NbB3 (C2/c), iridium dissolved at low concentration
functional: r²SCAN
heat of solution of Ir: 1.33 eV
heat of solution of Ir at saturation: 1.87 eV
change of volume by one atom of Ir: -0.3 Å³

beta-divanadium nitride (P-31m), iridium dissolved at low concentration
functional: r²SCAN
heat of solution of Ir: 2.21 eV
heat of solution of Ir at saturation: 2.85 eV
change of volume by one atom of Ir: 2.7 Å³